Calculated properties

compound  space group  system  experiment  theory  E_form [eV/atom]
IrTh2N3  Immm  spin-unpolarized  -  r²SCAN+rVV10  -1.4
Ga2S3  Cmc21  -  Ga2S3 (Cc): formation enthalpy = -1.065 eV/atom (298 K)  r²SCAN+rVV10  -0.8
AcCuSe2  P21/c  -  -  r2SCAN  -1.5
Ga2Zr  I4/mmm  -  -  r2SCAN  -0.6
InNaI2  R-3m  -  -  r²SCAN+rVV10  -1.0
ZrPbF6  C2/m  -  -  r2SCAN  -3.5
LaO2H  Pnma  -  -  r²SCAN+rVV10  -2.8
AgPdHf  I4mm  -  -  r2SCAN  -0.5
Th2Rh2In  P4/mbm  -  -  r2SCAN  -0.9
ErRhIn5  P4/mmm  -  -  r2SCAN  -0.5
MoWO6  Pnma  -  -  r2SCAN  -2.1
VO5P  P4/n  -  VO5P (phase not stated): formation enthalpy = -1658.5 kJ/mol (298 K)  r²SCAN+rVV10  -2.5
LuNiGa4H  Cmcm  no spin  -  r2SCAN  -0.3
Y3AsO6  P-1  -  -  r²SCAN+rVV10  -3.2
Ta2LiNaO6  R3  -  -  r2SCAN  -2.9
Ti5Te2S2  C2/m  -  -  r²SCAN+rVV10  -1.1